First-principles data

rutile SnO2, substitutional lead on the tin site, μ_i = μ_i(pure element) for every species by HSE06 (remark: not checked against measurements) → ΔH_f (E_F = E_VBM + E_g/2) 2.95 eV, energetically most favorable charge state, Fermi level halfway between VBM and CBM 0.00 e, ΔE_f(q = 0) with the Fermi energy at the VBM 2.95 eV
zinc-blende InAs (F-43m), I on As's site, with the pure elements as reservoirs by rev-vdW-DF2 with HSE06 band edges (remark: not converged with the cell's size; not checked against measurements) → ΔH_f (E_F = E_VBM + E_g/2) 0.09 eV, energetically most favorable charge state, Fermi level halfway between VBM and CBM 2 e
ScAl7N8 (No. 8), substitutional carbon on the scandium site, ordered alloy, elemental reference states for all atomic chemical potentials by rev-vdW-DF2 with HSE06 band edges (remark: not checked against measurements) → ΔH_f (E_F = E_VBM + E_g/2) 5.55 eV, energetically most favorable charge state, Fermi level halfway between VBM and CBM 1 e
3C-SiC, substitutional iodine on the carbon site, μ_i = μ_i(pure element) for every species by r²SCAN with HSE06 band edges (remark: not converged with the cell's size; an unsure finite-size correction; not checked against measurements) → ΔH_f (E_F = E_VBM + E_g/2) 7.76 eV, energetically most favorable charge state, Fermi level halfway between VBM and CBM 3 e